Simulation summary

When a surface Hf atom (bonded to 7 O, and to N of the adsorbate; 1.8 Å below the adsorbate-free surface's top heavy atom) beside intact adsorbed NH on hydroxylated monoclinic HfO2(-111), with 2.3 terminal OH and 2.3 bridging OH per nm² (coverage 0.76 per nm²) is calculated with r²SCAN ΔSCF on r²SCAN+rVV10 geometries (remark: its lab check passed, but had no case like this; less sure for a transition metal in a compound), the core-level Hf 4f7/2 binding-energy shift (relative to the substrate's own line) is 0.11 eV, the initial-state part of the Hf 4f7/2 shift (relative to the substrate's own line) is 0.01 eV and the final-state (screening) part of the Hf 4f7/2 shift (relative to the substrate's own line) is 0.10 eV.